First-principles data

The band of the symmetric Si-N stretch of N bonded to Hf and two Si (mixed with the skeletal bend at Si bonded to Cl, Hf and three N; one mode per cell) at the reacting site after the step HfCl4 → HfCl3* + Cl* on clean β-Si3N4(0001) surface (supercell cross-section 1.5 nm²) was studied in r²SCAN+rVV10 (remark: such values missed their lab check in r2SCAN+rVV10; the product may have lower forms; less sure, as it couples to atoms that were held), where its harmonic frequency equals 814 1/cm.

Within LAK on r²SCAN geometries, an O atom (bonded to 1 In, 1 Ga and 2 Zn at 1.89 to 2.15 Å) in non-crystalline In–Ga–Zn oxide with [In]:[Ga]:[Zn] = 1:1:2 (defect-free quenched configuration #5) (remark: such values missed their lab check; a learned potential made the glass) is found to have a ¹⁷O C_Q of -2.95 MHz.

the F_O defect in amorphous Ga2O3 (O site initially coordinated by four Ga (1.86, 1.94, 2.05, 2.08 Å), Fermi level at the CBM, chemical potentials from ½F2 and ½O2) was studied in HISS (remark: a learned potential made the glass; not checked against measurements; one site in one model; a lower form of another sort isn't counted), where its E_form, charge state +1 equals 0.79 eV.

Within optB88-vdW//rev-vdW-DF2, SiH3OH* → SiH3* + OH* on Si-terminated tetragonal WSi2(112) (remark: the same calculation in rev-vdW-DF2 missed its lab check) is found to have an activation energy from the adsorbed reactant of 0.43 eV and a transition-state energy relative to the gas-phase reactant of -0.18 eV.

aqueous-phase [Cu(NCS)(H2O)5]+ (octahedral, doublet, ligand bound by 1 N; ligand, in any protonation state: thiocyanate) was studied in ωB97M-V/SMD//B3LYP-D4 with 12 explicit outer waters, where its combined IAO charge of all outer-sphere H2O molecules equals 0.35 e.

Within rev-vdW-DF2, an adatom of O on the S face on free-standing monolayer MoSSe (Janus 2H) is found to have a stable defect charge q (EF = midgap) of 0.00 e.

Within HSE, K on Zn's site in wurtzite ZnO (P63mc) (net spin 1 μB at charge 0 and 0 μB at charge -1) (remark: from an extrapolated curve; such barriers missed their lab check, and real ones can be far lower) is found to have a nonradiative electron capture barrier in the Marcus approximation, charge state 0 before capture of 0.69 eV, a classical hole trapping barrier from configuration-coordinate potential energy curves, defect charge -1 before capture of 0.03 eV and a ΔEb for h⁺ capture (Marcus), initial charge state -1 of 0.05 eV.

an isolated Li⁰–Hg⁰ atom pair (lowest state identified, spin-unrestricted SCF) was studied in scalar-relativistic LDA (remark: unlike r2SCAN's), where its net number of unpaired electrons at 0.3 Å equals 1.